Compound & Symmetry & Theory & Enthalpy of mixing ΔH_mix from the F-43m end members ZnS and MgS [meV atom⁻¹] \\
\hline
MgZnS2 & P-4m2 & LDA & 24.61 \\